First-principles data

Compound, System, Theory, Remark, Base-10 logarithm of the zero-point-corrected forward rate in s⁻¹ at 125 °C, Base-10 logarithm of the zero-point-corrected forward rate in s⁻¹ at 400 °C, "log10 of the reverse-reaction rate per second with zero-point vibrational energy correction, 125 °C", "log10 of the reverse-reaction rate per second with zero-point vibrational energy correction, 400 °C"
"Si DB with three C nearest neighbours near the interface of SiO2/4H-SiC, polar faces", "0.8 Å into the 4H-SiC from interface 1, the Si face, (0001), of 4H-SiC against SiO2, total charge 0, reaction: Si-H + NH3 → Si-NH2 + H2", r²SCAN + transition-state theory with a kT/h prefactor, one path at one site in one model; the bonds that change differ from those named; a higher saddle may be missing; not checked against measurements, -10.8, -0.9, -11.7, -1.4
SiO2 on (001)-oriented Si (structure model 3), "Si dangling bond (backed by three Si, a model of the Pb1 centre) near the interface, 1.0 Å into the Si from interface 1, total charge 0, reaction: Si• + H2 → Si-H + H", RPBE + transition-state theory with a kT/h prefactor, one path at one site in one model; the same calculation in HSE06 missed its lab check, -2.3, 4.1, 10.7, 11.8